* Si-terminated TiSi(210) slab with SiBr4 adsorbed (bulk axes b < c < a): optB88-vdW//rev-vdW-DF2 (remark: the same calculation in rev-vdW-DF2 missed its lab check) adsorption energy, with more negative values meaning stronger binding -0.88 eV, formation energy referenced to gas-phase HBr, SiH4 and H2 -3.97 eV
* BH2N(C(CH3)(NCH3))(CH3) surface species on iridium (111): RPBE//rev-vdW-DF2 (remark: the same calculation in rev-vdW-DF2 missed its lab check; a bond is so stretched that an adsorbate may be little more than its pieces; some starts fell apart, so it may be short-lived) adsorption energy, with more negative values meaning stronger binding -0.73 eV, formation energy relative to BH3(g), NH3(g), CH4(g) and H2(g) 3.32 eV
* CF adsorbed on fluorinated monoclinic HfO2(-111), with 18.3 F per nm², coverage 0.76 per nm², intact: r2SCAN+rVV10 (remark: not checked against measurements; the surface is metastable, as it has a lower form; at best metastable, as a reacted form is lower in r2SCAN+rVV10; a bond of the surface opens) Ead (negative values indicate attraction to the surface) -1.24 eV
* CH2F2 on α-quartz SiO2(0001) with 9.7 geminal silanols per nm², coverage 0.70 per nm², intact: rev-vdW-DF2//r2SCAN+rVV10 (remark: the same calculation in r2SCAN+rVV10 missed its lab check) Ead (negative values indicate attraction to the surface) -0.20 eV
* Y(EtCp)3 adsorbed on hydroxylated α-Al2O3(0001), with 15.3 bridging OH per nm², coverage 0.73 per nm², intact: r2SCAN+rVV10 (remark: not checked against measurements) Ead (negative values indicate attraction to the surface) -1.11 eV
* AlEt3 adsorbed on β-Si3N4(0001) with 6.0 NH2 and 6.0 NH per nm², coverage 0.67 per nm², intact: RPBE-D3//r2SCAN+rVV10 (remark: not checked against measurements; counts from the monomer, though the vapour can be largely dimers) Ead (negative values indicate attraction to the surface) -1.51 eV
* TiCl4 adsorbed on TiN(111) terminated by a complete O layer on the sites of the next N layer, coverage 1.08 per nm², intact: rev-vdW-DF2 (remark: not checked against measurements; an idealized termination) Ead (negative values indicate attraction to the surface) -0.38 eV
* HBr adsorbed on germanium (100)-(2×1) terminated with one H per dimer atom, coverage 0.78 per nm², intact: ωB97M-V//r2SCAN+rVV10 (remark: not checked against measurements) Ead (negative values indicate attraction to the surface) -0.23 eV